DFT results

DFT-LDA gives InScO3 (P3m1) (+2.4% biaxial strain in the (11-20) plane) a calculated smallest valence-to-conduction band gap at the same k-point of 1.988 eV.